## CoFe7 [R-3m]
DFT-PBEsol results
formation energy from the elements: 0.0 eV/atom

## Ni2SnTa [Fm-3m]
rSCAN results
remark: doubtful: it includes the strain energy of another functional's geometry
formation energy from the elements: -0.2 eV/atom

## La2Pd4PtAu3Ag2 [Pm]
PET-MAD-S 1.6 (machine-learned potential) results
formation energy from the elements: -0.6 eV/atom

## AlAs2In3P2 [Fmm2]
DFT-r2SCAN results
formation energy from the elements: -0.5 eV/atom